DFT results

Q: What does r²SCAN with spin–orbit coupling give for Rb2KScF6 (P21/c)?
A: The energy separation of the spin-split valence bands is 0.00 meV, the linear spin-splitting coefficient for holes is 0.00 eV Å, the spin splitting ΔCB is 0.00 meV and the CB spin-splitting coefficient α is 0.00 eV Å.

Task: estimate the r²SCAN with spin–orbit coupling result for NaTlTiF6 (No. 149).
Answer: energy separation of the spin-split valence bands 0.00 meV and spin splitting ΔCB 8 meV

Q: What does r²SCAN with spin–orbit coupling give for NaLi2RuH5 (Immm)?
A: The energy separation of the spin-split valence bands is 0.00 meV, the linear spin-splitting coefficient for holes is 0.00 eV Å, the spin splitting ΔCB is 0.00 meV and the CB spin-splitting coefficient α is 0.00 eV Å.

Q: What does r²SCAN with spin–orbit coupling give for K2CdBr2F2 (No. 139)?
A: The energy separation of the spin-split valence bands is 0.00 meV, the linear spin-splitting coefficient for holes is 0.00 eV Å, the spin splitting ΔCB is 0.00 meV and the CB spin-splitting coefficient α is 0.00 eV Å.

Task: estimate the r²SCAN with spin–orbit coupling result for Bi3SbO7 (C2221).
Answer: energy separation of the spin-split valence bands 1 meV, spin splitting ΔCB 12 meV and CB spin-splitting coefficient α 0.25 eV Å

Q: What does r²SCAN with spin–orbit coupling give for ordered SnSe0.25S0.75 (No. 31)?
A: The energy separation of the spin-split valence bands is 5 meV and the spin splitting ΔCB is 0.00 meV.

Task: estimate the r²SCAN with spin–orbit coupling result for RbKIn2Cl4 (No. 10).
Answer: energy separation of the spin-split valence bands 0.00 meV, linear spin-splitting coefficient for holes 0.00 eV Å, spin splitting ΔCB 0.00 meV and CB spin-splitting coefficient α 0.00 eV Å

Q: What does r²SCAN with spin–orbit coupling give for RbKCd2P2 (No. 164)?
A: The energy separation of the spin-split valence bands is 0.00 meV, the linear spin-splitting coefficient for holes is 0.00 eV Å, the spin splitting ΔCB is 0.00 meV and the CB spin-splitting coefficient α is 0.00 eV Å.

Task: estimate the r²SCAN with spin–orbit coupling result for Ba2P7I (No. 11).
Answer: energy separation of the spin-split valence bands 0.00 meV, linear spin-splitting coefficient for holes 0.00 eV Å, spin splitting ΔCB 0.00 meV and CB spin-splitting coefficient α 0.00 eV Å

Task: estimate the r²SCAN with spin–orbit coupling result for NaBaSbSe3 (P21/c).
Answer: energy separation of the spin-split valence bands 0.00 meV, linear spin-splitting coefficient for holes 0.00 eV Å, spin splitting ΔCB 0.00 meV and CB spin-splitting coefficient α 0.00 eV Å

Task: estimate the r²SCAN with spin–orbit coupling result for C2H6BF4N5 (No. 2).
Answer: energy separation of the spin-split valence bands 0.00 meV, linear spin-splitting coefficient for holes 0.00 eV Å, spin splitting ΔCB 0.00 meV and CB spin-splitting coefficient α 0.00 eV Å

Q: What does r²SCAN with spin–orbit coupling give for C2H4N4O2S2 (P21/c)?
A: The energy separation of the spin-split valence bands is 0.00 meV, the linear spin-splitting coefficient for holes is 0.00 eV Å, the spin splitting ΔCB is 0.00 meV and the CB spin-splitting coefficient α is 0.00 eV Å.